Calculated properties

formula  symmetry  case  method  remark  result
Ti$_{3}$TaGa$_{2}$N$_{2}$  No. 156  Sn substitutional on Ga (next to 6 Ga and 6 Ti), substituted fraction x = 1/8  r2SCAN  -  a-axis length 3.007 angstrom; c 13.53 angstrom; average bond length at the dopant site (12 nearest neighbors) 2.916 angstrom; relative change in volume per atom 1.172 %
Ca$_{2}$ZnO$_{3}$  No. 36  P substitutional on O (4-fold site), substituted fraction x = 1/24  r2SCAN  -  a-axis length 11.16 angstrom; b lattice parameter 6.686 angstrom; c 4.813 angstrom; relative change in volume per atom 1.928 %
L21 Co$_{2}$MnGa  -  W substitutional on Ga, substituted fraction x = 1/8  PBEsol+DMFT  -  highest long-lived on-site d-electron moment in the paramagnetic (PM) phase 3.489 μB; largest instantaneous d-shell moment m$_{inst}$ 3.657 μB
NbSe$_{2}$I$_{2}$  -  neutral Se vacancy (site 1 of 2) in a sheet, vs. pure elements, 30 atoms/cell  MACE-MPA-0+D3(BJ) (machine-learned potential)  -  E$_{form}$ 0.68 eV
CoPTe  No. 31  -  r2SCAN  -  a-axis length 3.649 angstrom; b lattice parameter 4.802 angstrom; c 5.838 angstrom
CaRh$_{2}$Ge$_{2}$  No. 139  -  PBEsol  -  density of states N(E) averaged over approximately E$_{F}$ ± 0.2 eV 0.318 states/eV per atom
Cd$_{2}$SiGeP$_{4}$  No. 82  -  MS1  -  conduction-band effective mass 0.27 m_e
Cu$_{2}$ZrS$_{3}$(001) surface  No. 12  thickness t = 12.8 Å  PBEsol  -  EA 4.32 eV
ZrIrP(100) surface  No. 62  thickness t = 9.7 Å  optB88-vdW  doubtful: it includes the strain energy of another functional's geometry  specific surface energy 2.77 J/m^2
plutonium(III) chloride(0001) surface  No. 176  thickness t = 8.3 Å  LDA+U  doubtful  computed E$_{g}$ 0.00 eV
Ba$_{2}$LaTaO$_{6}$  No. 148  -  DD-PBE0  -  computed largest eigenvalue gap in the neighborhood of the Fermi level 5.767 eV; computed electronic gap between occupied and empty levels 5.767 eV
Ba$_{2}$Cu$_{4}$SnSb$_{3}$  No. 115  -  r2SCAN+SOC  -  density of states N(E) averaged over approximately E$_{F}$ ± 0.4 eV 0.322 states/eV per atom
Ir$_{5}$Pt(010) surface  No. 65  thickness t = 5.8 Å  r2SCAN  -  specific surface energy 3.28 J/m^2
Ga$_{3}$P$_{2}$As  No. 156  Sn substitutional on Ga (site 2 of 6), substituted fraction x = 1/24  PBEsol  -  substitution energy 1.45 eV
IrCo$_{5}$(010) surface  No. 8  thickness t = 7.6 Å  HSE06  doubtful: it includes the strain energy of another functional's geometry  specific surface energy 1.80 J/m^2
niobium diarsenide  No. 12  Cr substitutional on Nb, dopant: Cr, 10%  r2SCAN  -  computed electronic gap between occupied and empty levels 0.000 eV
InSiTe$_{3}$  No. 162  Mo substitutional on Te, substituted fraction x = 1/18  r2SCAN+rVV10  -  substitution energy 3.49 eV
ZnGaAsS  No. 160  Sn substitutional on Ga, substituted fraction x = 1/13  PET-MAD-S 1.6+D3(BJ) (machine-learned potential)  -  substitution energy 1.27 eV
Pt$_{3}$Pd$_{2}$(110) surface  No. 139  thickness t = 5.8 Å  r2SCAN+SOC  -  vacuum work function 5.36 eV
Ti$_{2}$GeO$_{6}$(001) surface  No. 136  thickness t = 17.6 Å  r2SCAN  -  computed minimum direct band gap 1.780 eV
Au$_{5}$Sb$_{3}$  No. 25  Pb substitutional on Sb (site 1 of 3), substituted fraction x = 1/12  PBEsol  -  average bond length at the dopant site (6 nearest neighbors) 3.007 angstrom; relative change in volume per atom -0.608 %
Pd2Sn4Sb  R-3m  neutral Sn-on-Sb antisite, 28-atom cell  OFR2  -  density of states N(E) averaged over approximately E$_{F}$ ± 0.4 eV 0.455 states/eV per atom
Mo$_{3}$VS$_{4}$Te$_{4}$  No. 44  -  HSEsol  -  density of states N(E) averaged over approximately E$_{F}$ ± 0.4 eV 0.275 states/eV per atom
In$_{2}$Al$_{3}$P$_{2}$Sb$_{3}$  No. 8  neutral O interstitial, vs. pure elements, 30 atoms/cell  AM05  doubtful: it includes the strain energy of another functional's geometry  E$_{form}$ -2.91 eV